DFT results

[DFT (r2SCAN)] Ba₂PdAs₂O₈ (C2/m, #12), (201̄) slab, top layer Ba, then O, from the bulk band edges: electron affinity χ = 2.55 eV
[hybrid DFT (HSE06)] HfEr₂S₅ (Pnma, #62), V_Hf defect (remark: further charges may be stable; 4f levels left out): (0/2+) level relative to the valence band maximum = 0.63 eV, (0/2+) level's depth below the conduction band minimum = 1.45 eV, (2-/0) level relative to the valence band maximum = 1.19 eV, (2-/0) level's depth below the conduction band minimum = 0.89 eV, (4-/2-) level relative to the valence band maximum = 1.44 eV, (4-/2-) level's depth below the conduction band minimum = 0.64 eV
[hybrid DFT (HSE06)] alpha-CaF₂, Y_Ca–Hᵢ pair (remark: Y_Ca–H_i(+2) is lower with its parts further apart): Eb (Fermi level at the host's own trapped hole's level, positive means attraction) = -0.60 eV, Eb (Fermi level in the middle of the gap, positive means attraction) = -0.60 eV
[hybrid DFT (HSE06)] ordered Hf₀.₅Zr₀.₅O₂ (Pc, #7), Al_Hf–Ti_Hf pair, ordered alloy structure (remark: Al_Hf–Ti_Hf can rearrange into a lower defect): Eb (Al_Hf⁰ + Ti_Hf⁰ → (Al_Hf–Ti_Hf)⁰, positive means attraction) = 0.22 eV, Eb (Al_Hf¹⁻ + Ti_Hf⁰ → (Al_Hf–Ti_Hf)¹⁻, positive means attraction) = 0.20 eV, Eb (Al_Hf¹⁻ + Ti_Hf¹⁻ → (Al_Hf–Ti_Hf)²⁻, positive means attraction) = -0.02 eV, Eb (Al_Hf¹⁻ + Ti_Hf²⁻ → (Al_Hf–Ti_Hf)³⁻, positive means attraction) = -0.15 eV
[r²SCAN+U] MnSiO₃ clinopyroxene: heat of formation = -2.71 eV per atom [lab value: MnSiO3 (P-1): formation enthalpy -302.5 kcal/mol (298 K, crystalline)]
[r²SCAN+rVV10] InGeS₃ (P3̄1m, #162), (101̄3) slab, top layer S, then S, Ge (out of GeS), S (out of GeS), In, S and S: mean in-plane tensile surface stress = 0.2 N/m
[DFT (r2SCAN)] Ge (P4₃2₁2, #96), (001) slab, top layer half a plane of Ge, then Ge, Ge, Ge and Ge, from the bulk band edges: IP = 4.98 eV [lab value: Ge (phase not stated): ionisation energy 4.8 eV (photothreshold)]
[r²SCAN with HSE06 band edges] ordered Sr₀.₇₅Ca₀.₂₅HfO₃ (Pm, #6), Li_Ca defect: ZPL position for electron capture by a center of charge 0 = 4.96 eV, lattice relaxation energy for electron capture by the 0 charge state = 1.18 eV, mean energy of the phonons coupled to electron capture by a center of charge 0 = 50 meV, lower-bound Huang-Rhys factor for capture of an electron by the defect with charge 0 = 23.5, classical ΔEb for nonradiative electron capture at charge 0 = 3.04 eV, emission peak energy for radiative electron capture in charge state 0 = 3.78 eV
[DD-RSH-CAM] AuGeAs (C2, #5), Se_As defect: (0/1+) level relative to the valence band maximum = 0.26 eV, (0/1+) level's depth below the conduction band minimum = 0.00 eV
[r²SCAN+rVV10 with HSE06 band edges] InGa3As4 (P-43m), interstitial H, in the growth that favours it most: formation energy with the Fermi level at midgap = 1.92 eV
[hybrid DFT (HSE06)] PtNiS₄ (C2/m, #12): theoretical monolayer band gap = 1.32 eV
[r²SCAN+rVV10 with HSE06 band edges] Sn2TeSe6 (C2/m), Er on Te's site (remark: 4f levels left out): (1-/0) level relative to the valence band maximum = 0.01 eV, (1-/0) level's depth below the conduction band minimum = 0.58 eV
[r²SCAN+rVV10] BaS₃ (P2₁2₁2, #18), (010) slab, top layer half a plane of S, then S, from the bulk band edges: IP = 5.81 eV
[r²SCAN with HSE06 band edges] RbHSO4 (Pc), F on O's site, site 2a at 0.84 0.49 0.94, in the growth that favours it most: formation energy with the Fermi level at midgap = 1.30 eV
[hybrid DFT (HSE06)] löllingite-type RuAs₂, (101) slab, top layer As, then Ru, from the bulk band edges: electron affinity χ = 4.13 eV
[r²SCAN+rVV10] Nb₄AlTe₄Se₄ (F4̄3m, #216), (311) slab, top layer TeSe (out of TeSe₂), then Al, from the bulk band edges: IP = 5.16 eV
[DFT (r2SCAN)] hexagonal GaN, Al_Ga–Gaᵢ pair (remark: Al_Ga–Ga_i(+3) has rearranged away from the named sites): metastable (2+/3+) level relative to the valence band maximum = 1.74 eV
[hybrid DFT (HSE06)] PbSnS3 (Pnma), (101) surface, ending in Pb over half a plane of S, S, PbS and Sn, from the bulk band edges: electron affinity χ = 3.16 eV
[DFT (r2SCAN)] Gd2US5 (Pnma), (001) surface, ending in S over S and 2 S, from the bulk band edges: electron affinity χ = 4.90 eV
[r²SCAN with HSE06 band edges] roterbärite (PdCuBiSe₃), Pd_Bi defect, under the most favorable growth conditions for the defect (remark: further charges may be stable): charge-state 0 formation energy (EF at the VB maximum) = 1.07 eV, charge-state -1 formation energy (EF at the VB maximum) = 1.92 eV, charge-state -2 formation energy (EF at the VB maximum) = 3.04 eV, charge-state -3 formation energy (EF at the VB maximum) = 4.28 eV
[hybrid DFT (HSE06)] MoW₂Se₆ (P3m1, #156), (0001) slab, top layer Se, then W, Se, Se, W, Se and Se, from the bulk band edges: IP = 5.25 eV
[r²SCAN with HSE06 band edges] ordered K₁.₂₅Na₀.₇₅MoO₄ (P1, #1), Nb_Mo defect, crystallographic site 1a located at 0.01, 1.01, 0.72 (remark: further charges may be stable): (1-/1+) level relative to the valence band maximum = 2.09 eV, (1-/1+) level's depth below the conduction band minimum = 3.79 eV
[r²SCAN with HSE06 band edges] SrCaZnP2 (Cmc21), Ca on Zn's site, in the growth that favours it most: formation energy with the Fermi level at midgap = 0.88 eV
[hybrid DFT (HSE06)] RbSn₂P₃O₁₂ (R3̄, #148), V_O defect, Wyck. 18f, x/a = 0.03, y/b = 0.83, z/c = 0.1 (remark: further charges may be stable): (0/2+) level relative to the valence band maximum = 3.02 eV, (0/2+) level's depth below the conduction band minimum = 2.68 eV, (2-/0) level relative to the valence band maximum = 5.14 eV, (2-/0) level's depth below the conduction band minimum = 0.56 eV